Calculated properties

PBEsol gives a neutral molybdenum antisite on the sulfur site in a sheet of MoS<sub>2</sub> (simulation box of 36 atoms) (remark: doubtful) a valence band maximum below the vacuum level of 4.76 eV. PET-OMat-S (machine-learned potential) predicts that the (110) facet of AgCuIn<sub>4</sub> (No. 67) (film thickness 9.4 Å) has an E<sub>surf</sub> of 0.44 J/m². PBE0@PBE predicts that a neutral selenium antisite on the tellurium site (next to 2 Bi and 4 Sb) in a sheet of BiSbSe<sub>2</sub>Te (simulation box of 20 atoms) has a CBM depth below vacuum of 4.44 eV. SevenNet-0 (machine-learned potential) gives the (001) facet of Pd (No. 227) (film thickness 6.6 Å) an E<sub>surf</sub> of 1.54 J/m². In experiments on Pd (fcc, Fm-3m), the mean surface energy is 2.1 J/m². LDA predicts that a neutral missing magnesium atom (site 3 of 3) in ordered Mg<sub>0.5</sub>Zn<sub>0.5</sub>O (No. 156) (relative to the pure elements, supercell of 48 atoms) (remark: doubtful: it includes the strain energy of another functional's geometry) has a formation energy of 8.77 eV. PBEsol gives the (100) surface of SrCu2Sb2 (P4/nmm) (4.5 Å film) an E<sub>surf</sub> of 0.64 J/m². PBE predicts that a neutral boron interstitial defect in PdPtSi<sub>2</sub> (No. 26) (relative to the pure elements, supercell of 32 atoms) has a formation energy of 2.57 eV. PET-MAD-S 1.6 (machine-learned potential) predicts that In<sub>4</sub>N<sub>3</sub>Sb (No. 25) has an average volume per atom of 19.0 A^3/atom.